With r²SCAN+rVV10, we obtain for the (0001) face of Bi3Te4 (space group No. 166) a work function of 4.4 eV.

Calculations on the (310) face of Co2Pt (space group No. 63) with r²SCAN yield a work function of 4.9 eV.

With PBEsol, we obtain for the (11-20) face of Fe4CoAlSi4 (space group No. 160) a work function of 5.0 eV.

With r²SCAN, we obtain for the (110) face of CoGaGe (space group No. 216) (no spin) a work function of 4.7 eV.

With r²SCAN+rVV10, we obtain for the (041) face of YGe3 (space group No. 63) a work function of 4.3 eV.

Calculations on the (201) surface of In3Se2S2 (space group C2/m) with r²SCAN yield a work function of 4.1 eV.

With r²SCAN, we obtain for the (010) surface of Gd3Si2B2 (space group Immm) a work function of 2.9 eV.

Calculations on the (311) face of Sc2ReRu (space group No. 225) with r²SCAN yield a work function of 3.4 eV.

With r²SCAN, we obtain for the (21-31) face of Ca2Pd3Zn (space group No. 166) a work function of 3.1 eV.

Calculations on the (0001) surface of PtTe (space group R-3m) with r²SCAN+rVV10 yield a work function of 4.8 eV.

Calculations on the (130) face of Hf3RhO (space group No. 63) with PBEsol yield a work function of 4.0 eV.

With r²SCAN, we obtain for the (100) face of CoNiPt (space group No. 40) a work function of 5.2 eV.

Calculations on the (001) surface of Zr2CoNiGeSb (space group I212121) (no spin) with r²SCAN yield a work function of 3.5 eV.

With r²SCAN, we obtain for the (10-14) face of ζ-V4C3 a work function of 3.5 eV.

Calculations on the (103) face of Ho2Al (space group No. 62) with r²SCAN yield a work function of 3.2 eV.

With r²SCAN, we obtain for the (101) surface of Cs2RbAg (space group P21/m) a work function of 1.8 eV.

Calculations on the (10-11) face of ω-Zr (space group No. 191) with r²SCAN+D4 yield a work function of 3.8 eV. In experiments on Zr (P63/mmc), the work function is 4.1 eV (thermionic emission).

With r²SCAN, we obtain for the (01-18) surface of NaSc3S4 (space group R-3m) a work function of 3.0 eV.

With r²SCAN+rVV10, we obtain for the (100) face of BiTe (space group No. 225) a work function of 4.0 eV.

With r²SCAN+rVV10, we obtain for the (10-10) face of BaIn2As2 (space group No. 194) a work function of 3.2 eV.

Calculations on the (221) surface of Ta6AlSn (space group Pm-3) with PBEsol yield a work function of 4.0 eV.

With r²SCAN, we obtain for the (110) surface of Sc2GaSi (space group Amm2) a work function of 4.1 eV.

With r²SCAN, we obtain for the (20-1) face of U2Fe2C3 (space group No. 12) a work function of 2.7 eV.

Calculations on the (211) face of RhGa5 (space group No. 140) with r²SCAN yield a work function of 4.3 eV.